formula, symmetry, system, functional, remark, result
AlHCl* → AlH* + Cl* on Al/Co-terminated CoAl(110), -, -, harmonic transition-state theory on optB88-vdW//rev-vdW-DF2, the same calculation in rev-vdW-DF2 missed its lab check on barriers, "log10 kf(200 °C) in s⁻¹ 2.1; log10 kf(300 °C) in s⁻¹ 3.9; log10 kf(400 °C) in s⁻¹ 5.1; log₁₀(k_−1/s⁻¹), reverse step, per site with θ = 1 for each reacting adsorbate, T = 300 °C 9.5"
amorphous Al2O3 with 7.2×10¹⁴ OH/cm², -, "bis(ethylcyclopentadienyl)ruthenium adsorbed on a full inhibitor layer of acetic acid (bound by AcOH + OH* → C2H3O2* + H2O; 5.4 per nm²), less one molecule per cell,, surface cell area 1.11 nm², p = 10 Pa", transition-state theory on ωB97M-V//r2SCAN+rVV10, not checked against measurements; one patch of a glass that a learned potential made; the reference layer relaxed to a lower form; the slab has a lower form; with estimated vibrations, "log10 of the equilibrium fractional coverage of the molecular (non-dissociated) precursor state at 250 °C, ignoring its reactions -5.8"
MoOCl4* on Si-terminated t-MoSi2(112), -, -, RPBE//rev-vdW-DF2, the same calculation in rev-vdW-DF2 missed its lab check on binding energies; the surface itself rearranges, "harmonic ΔG_ads at 200 °C, 10 Pa -0.21 eV; harmonic ΔG_ads at 300 °C, 10 Pa 0.06 eV; harmonic ΔG_ads at 400 °C, 10 Pa 0.32 eV"
Si-terminated IrSi(011) with one Ir atom 0.8 Å below the surface replaced by N, -, "indexed with b < a < c, N off-site after relaxation", r2SCAN+rVV10 on rescaled rev-vdW-DF2 geometries, "the same calculation in rev-vdW-DF2 missed its lab check on pure metals; run without spin, though it may be magnetic; reference state: a whole plane shifted sideways, so it may depend on the slab's size", segregation energy E_seg with respect to the same type of site at a depth of 3.5 Å (negative if this site is favoured) -0.06 eV
"Si(110), with one H on each top Si atom, after adsorbing 3.2 H per nm²", -, "removal of one surface atom as SiH2(g), 1.25 nm² cell", r2SCAN+rVV10, "not checked against measurements; a rebuilt layer, which a real surface needn't reach; an upper bound", "energy cost of removal at the easiest site found, with any ligands abstracted from the surface 3.00 eV"
reaction Co(tmeda)Cl2* + SiCl3* → Co(tmeda)Cl* + SiCl4* on Co/Si-terminated CoSi(100), -, tmeda: tetramethylethylenediamine, harmonic transition-state theory on r2SCAN+rVV10//rev-vdW-DF2, "the same calculation in rev-vdW-DF2 missed its lab check on barriers; the energy of spin polarization is rev-vdW-DF2's; the saddle has no imaginary mode on a rigid slab; may be too high, as its change with spin is borrowed; the barrier may be far too high, as the path may not begin at the reactant's lowest pose; the slab's lower magnetic state isn't used", "log10 k_fwd (s⁻¹ per site, unit coverages) at 200 °C -10.5; log10 k_fwd (s⁻¹ per site, unit coverages) at 300 °C -6.2; log10 k_fwd (s⁻¹ per site, unit coverages) at 400 °C -3.2"
the reaction RhCl* + H* → Rh* + HCl* on Rh(211), -, -, rev-vdW-DF2, "this method missed its lab check; freeing the products takes more than this barrier; only an estimate, as no saddle converged; a reactant or product has no intact minimum", activation barrier with respect to the separately adsorbed reactants 1.88 eV
bare amorphous HfO2, -, "reaction [C6H7N]* + MoCl5 → [C6H7N]·MoCl5 at a full inhibitor layer of aniline (bound by aniline → C6H6N* + H*; 1.7 per nm²), 1.19 nm² cell, gas at 10 Pa", transition-state theory on optB88-vdW//r2SCAN+rVV10, not checked against measurements; one patch of a glass that a learned potential made; with estimated vibrations, "common logarithm of the net per-site reaction rate in s⁻¹ at 250 °C, competition from other reactions ignored -13.3; common logarithm of the net per-site reaction rate in s⁻¹ at 400 °C, competition from other reactions ignored -5.8; common logarithm of the net per-site reaction rate in s⁻¹ at 550 °C, competition from other reactions ignored -1.4"
rhodium aluminide (RhAl), "Pm-3m, No. 221", "cleavage along the (110) plane, cleaved between atomic layers 2.10 Å apart, each surface terminated by both Rh and Al", DFT-r2SCAN, -, rigid decohesion energy at an opening of 0.15 Å 0.146 J/m2; rigid decohesion energy at an opening of 0.3 Å 0.494 J/m2; rigid decohesion energy at an opening of 0.45 Å 0.935 J/m2; rigid decohesion energy at an opening of 0.5 Å 1.090 J/m2; rigid decohesion energy at an opening of 0.6 Å 1.397 J/m2; rigid decohesion energy at an opening of 0.8 Å 1.979 J/m2
CH3CH(CH3)NCCH2* → CH3C(CH3)NCCH2* + H* on Ni/Si-terminated NiSi(111), -, -, optB88-vdW//rev-vdW-DF2, not checked against measurements, ΔE of reaction with adsorbates at infinite separation 0.12 eV
gaseous RuI(CO)4, -, name: tetracarbonyliodoruthenium, ωB97X-D3(BJ), -, Ru–I interatomic distance 2.648 Å; shortest centre–ligand Ru–C bond distance 1.911 Å; longest center-to-ligand Ru–C distance 1.962 Å; minimum C-Ru-C angle 93 deg; maximum C–Ru–C valence angle 167 deg; min ∠C-Ru-I 85 deg
near-interface W_In after H addition in a stack of amorphous Al2O3 on (001)-oriented bixbyite In2O3, -, located in bixbyite-type In2O3 at a distance of 3.7 Å from interface 1, DFT-HSE06, one site in one model; the passivant doesn't stay bonded at the defect; not checked against measurements, binding energy (positive if bound) relative to interstitial H 7.3 Å into the bixbyite In2O3 (Fermi level at the VBM of bixbyite In2O3) -0.78 eV; binding energy (positive if bound) relative to interstitial H 7.3 Å into the bixbyite In2O3 (Fermi level at mid-gap of bixbyite In2O3) -0.78 eV; binding energy (positive if bound) relative to interstitial H 7.3 Å into the bixbyite In2O3 (Fermi level at the CBM of bixbyite In2O3) -0.45 eV
the reaction SiH3CH2CHCH2* → SiH2CH2CHCH2* + H* on Si-terminated MnP-type RhSi(011) (axes b < a < c), -, -, rev-vdW-DF2, it probably has a faster way to split; the saddle is mainly another motion than the bond's breaking, transition-state Si–H bond length for the bond being broken 1.50 Å; TS imaginary mode frequency with a frozen slab (absolute value) 39 cm^-1; net charge on the adsorbate at the saddle point (Bader partitioning) -0.72 e; ZPVE correction to the forward barrier height 0.00 eV
adsorbate-free Mo(110), -, "Ru atom (in C8H10O2Ru; bonded to 6 C, and to 2 Mo of the surface) of reacted tricarbonyl(2,3-dimethylbutadiene)ruthenium (split into C8H10O2Ru (on Mo) and CO (on Mo)), coverage = 0.89/nm2", RPBE ΔSCF on r2SCAN+rVV10 geometries, not checked against measurements; other products may be lower; less sure for a transition metal in a compound, "core-level Ru 3d5/2 binding-energy shift (relative to Ru bonded to 7 C in gaseous Ru(dmbd)(CO)3, after adding the adsorbate-free surface's work function) -2.39 eV"
gaseous Rh(acac)(C2H4), -, name: (acetylacetonato)(ethylene)rhodium, binary-encounter-Bethe (BEB) theory on Hartree-Fock orbitals with an ωB97M-V threshold, not checked against measurements; Hartree-Fock's electronic state may differ from DFT's, Maxwell-averaged electron ionisation rate coefficient ⟨σv⟩ at Te = 2 eV 1.1e-15 m³/s; Maxwell-averaged electron ionisation rate coefficient ⟨σv⟩ at Te = 3 eV 6.4e-15 m³/s; Maxwell-averaged electron ionisation rate coefficient ⟨σv⟩ at Te = 5 eV 3.5e-14 m³/s; Maxwell-averaged electron ionisation rate coefficient ⟨σv⟩ at Te = 10 eV 1.7e-13 m³/s
the aqueous cleavage of the Si-C bond of Si(OH)F2-CH3 (a cluster model of a low-k organosilicate) by F⁻, -, "3 further explicit waters, etchant at 1 mol/L, associative path", ωB97M-V/C-PCM//B3LYP-D4, this method missed its lab check; the change with temperature is unreliable, "log10 k (Eyring, per bond, k in s⁻¹, 80 °C, 1 M etchant) -10.1"
zinc-blende GaAs, F-43m, "Gd on Ga's site, neutral, 1e20 defects/cm³", PBEsol (partly with r2SCAN force constants) + T-matrix and Boltzmann transport, "the same calculation in r2SCAN missed its lab check; from a small supercell, whose images affect the defect strongly", "average phonon-defect relaxation rate 1/τ at 0.5 THz, mass mismatch only 0.023 ns⁻¹; average phonon-defect relaxation rate 1/τ at 1 THz, mass mismatch only 0.64 ns⁻¹; average phonon-defect relaxation rate 1/τ at 1.5 THz, mass mismatch only 15 ns⁻¹; average phonon-defect relaxation rate 1/τ at 2 THz, mass mismatch only 35 ns⁻¹; average phonon-defect relaxation rate 1/τ at 3 THz, mass mismatch only 17 ns⁻¹; average phonon-defect relaxation rate 1/τ at 4 THz, mass mismatch only 8.1 ns⁻¹"
"aqueous cleavage of the Si-H bond of Si-H at a corner of a ten-atom cage cut from silicon and capped with H, as on a (111) face (a cluster model of silicon) by F⁻", -, "associative pathway, 3 additional explicit waters, etchant concentration 1 mol/L", PBE0-D3(BJ)/SMD//B3LYP-D4, this method missed its lab check, "relative free energy of the product complex (PC) at 25 °C, with the sum of the isolated reactants set to zero 13.9 kJ/mol"
clean copper (111) surface, -, "reaction SiH3(NiPr2) → SiH2(NiPr2)* + H* (SiH3(NiPr2) = (diisopropylamino)silane) at a full inhibitor layer of butanethiol (bound by BuSH → C4H9S* + ½ H2; 6.1 per nm²), surface cell area 1.48 nm², p = 10 Pa", transition-state theory on rev-vdW-DF2//r2SCAN+rVV10, "not checked against measurements; a surface atom is drawn up, over an unknown barrier; from a constrained structure, not a true saddle; the final products' energy is unknown; with estimated vibrations", "common logarithm of the net per-site reaction rate in s⁻¹ at 150 °C, competition from other reactions ignored -38.0; common logarithm of the net per-site reaction rate in s⁻¹ at 250 °C, competition from other reactions ignored -31.0; common logarithm of the net per-site reaction rate in s⁻¹ at 350 °C, competition from other reactions ignored -26.2"
interstitial H near the interfaces of the Si(001)/SiO2/Hf0.5Zr0.5O2 stack, -, "4.8 Å into the amorphous Hf0.5Zr0.5O2 from interface 2, the first interface of SiO2 with Hf0.5Zr0.5O2, bonded to 1 O at charge +1, bonded to 1 Hf + 2 Zr at charge -1, Fermi level at the VBM of Si, against H2 molecules", DFT-r2SCAN, one site in one model; not checked against measurements, defect formation energy E_f for q = +1 0.55 eV; defect formation energy E_f for q = -1 0.46 eV
alpha-quartz SiO2, P3221, "Hg on Si's site, in its lowest form at each charge", HSEsol, not checked against measurements, "minimum principal component of the elastic dipole tensor, charge state -2, Fermi level at the valence band maximum (positive for expansion) 0.4 eV; middle of the three eigenvalues of the elastic dipole P, charge state q = -2, Fermi level pinned at the VBM, P > 0 for expansion 2.6 eV; P1 in the -2 charge state for EF = Ev (elastic dipole principal values ordered P1 ≥ P2 ≥ P3, positive for dilatation of the crystal) 9.9 eV"
thermal atomic layer deposition of iridium on Ir(111) from Ir(MeCp)(chd) with H2O as the co-reactant, -, "doses: 10 Pa for 2 s then 100 Pa for 10 s, with 5 s purges, chd: 1,3-cyclohexadiene", a mean-field microkinetic model on optB88-vdW//rev-vdW-DF2 (worse than guessing on published processes), "this model missed its lab check; the model has no sink for the precursor's carbon, so any that stays limits growth", onset temperature of the ALD window in a scan from 50 to 400 °C 400 °C
trinickel aluminide (Ni3Al), "Pm-3m, No. 221", "O_i, ground-state configuration, O adjacent to 4 Ni and 2 Al", DFT-r2SCAN, "run without spin, though r2SCAN would give the crystal moments; rough, from a coarse k-mesh", relaxation volume ΔV_rel 8.9 Å3
"Sn(OH)3-OSn(OH)3 + NH2OH(aq) (Sn–O cleavage, attack via the etchant's O, SnO2 cluster model)", -, "microsolvated by 3 extra waters, 1 mol/L etchant, metal binds the entering ligand first", ωB97M-V/C-PCM//B3LYP-D4, "this method missed its lab check; no saddle was found, so a constrained structure stands in for it; includes the metal's uptake of water; the metal may hold too few waters; forms with a further bridge, which can be much lower, were left out", "relative Gibbs energy of TS4 (Sn-O bond breaking, 25 °C, separated reactants set to zero) -54.4 kJ/mol"
gaseous Ge(CH2tBu)Cl3⁺, -, "doublet, cation of: trichloro(neopentyl)germane", ωB97X-D3(BJ), the ion is at best metastable, Hirshfeld charge on Ge 0.48 e; Hirshfeld charge on the neopentyl ligand 0.55 e; Hirshfeld charge on each Cl atom -0.01 e; Hirshfeld Nα − Nβ for the Ge atom 0.14; Hirshfeld spin population on the neopentyl ligand 0.65; Hirshfeld spin population per Cl atom 0.06
amorphous In-Ga-Zn oxide (In:Ga:Zn = 1:1:4), -, "O atom (bonded to 1 In and 3 Zn; 2.84 Å from the defect) at an O vacancy (charge +2; the missing O was bonded to 2 In and 2 Zn; nearest metals Zn at 2.4 Å, In at 2.4 Å, In at 2.4 Å, Zn at 2.9 Å and Zn at 3.4 Å)", LAK on r2SCAN geometries, "such values missed their lab check; a learned potential made the glass; the sign means little, as η is near 1", ¹⁷O quadrupole coupling constant (C_Q) 3.13 MHz
[Co(C3H6NO2)(H2O)4]+ in aqueous media, -, "octahedral, quartet, ligand bound by 1 amine N and 1 carboxyl O; ligand, in any protonation state: β-alaninate", B3LYP-D4/C-PCM with no outer waters, -, r(Co–O_carboxyl) 2.035 Å; Co-N(amino) bond length 2.110 Å; d_min(Co–OH2) 2.158 Å; longest Co–O(aqua) distance 2.174 Å
amorphous In-Ga-Zn oxide (In:Ga:Zn = 2:1:1), -, "Ga atom (bonded to 4 O at 1.83 to 1.88 Å), defect-free, quenched sample 6", LAK on r2SCAN geometries, such values missed their lab check; a learned potential made the glass, ⁷¹Ga NMR quadrupolar coupling parameter C_Q 18.8 MHz
Si-terminated CoSi2(111) with one Co atom 3.8 Å below the surface replaced by Ga, -, -, r2SCAN+rVV10 on rescaled rev-vdW-DF2 geometries, the same calculation in rev-vdW-DF2 missed its lab check on pure metals; the thin clean slab is slightly more stable with its upper planes slid, "ΔE for host + GaH3(g) → host with Ga replacing one Co + 3/2 H2(g) + Co(s, ferromagnetic) 0.55 eV"
zinc-blende AlAs, F-43m, "O on As's site, in its lowest form at each charge", DFT-HSE06, not checked against measurements, "V_rel (q = 0) -22.3 Å3; slope of the defect formation energy versus biaxial strain in the (001) plane (tensile positive) for charge state 0 111 meV/%; lowest slope of formation energy vs. tensile strain among defect orientations, uniaxial stress along [110], charge 0 9 meV/%; rate of change of the formation energy with uniaxial-stress tensile strain along [110], q = 0, highest value over orientations 99 meV/%"
isolated system of one neutral boron atom and one neutral iridium atom, -, energetically most favorable electronic state identified, scalar-relativistic r2SCAN, -, highest occupied orbital eigenvalue εH at 1.1 Å -4.92 eV; highest occupied orbital eigenvalue εH at 1.2 Å -4.76 eV; highest occupied orbital eigenvalue εH at 1.3 Å -4.67 eV; highest occupied orbital eigenvalue εH at 1.4 Å -4.63 eV; highest occupied orbital eigenvalue εH at 1.5 Å -5.54 eV
CoCp2 adsorbed on bare Co(0001), -, "adsorbed without dissociation, 1.19/nm²", r2SCAN+rVV10, "partly dissociated, with a bond stretched by over 18%; at best metastable, as a reacted form is lower in r2SCAN+rVV10", shortest Co(ads)–Co(surf) bond 2.26 Å; shortest C-Co bond length between adsorbate and surface 2.21 Å; shortest H-Co bond length between adsorbate and surface 1.85 Å; largest change in Co–C bond distance upon adsorption 1.294 Å; largest change in d(C–C) from the free to the adsorbed molecule 0.040 Å; largest change in C–H bond distance upon adsorption 0.036 Å